HSE06 hybrid DFT predicts that interstitial H in wurtzite GaN in P63mc (charge 0, spin 1/2, about C3v symmetry, nucleus: Ga with 4 N at 1.95 Å, 3.97 Å from the atom with the most spin, mean of 3 alike) (remark: this charge is never the stable one; rough, as it's sensitive to the k-mesh; the isotropic part lacks core polarization) has an isotropic hf interaction constant a of ⁶⁹Ga of 6.01 MHz and a dipolar hyperfine coupling T(⁶⁹Ga) (A∥ = A_iso + 2T) of 1.04 MHz.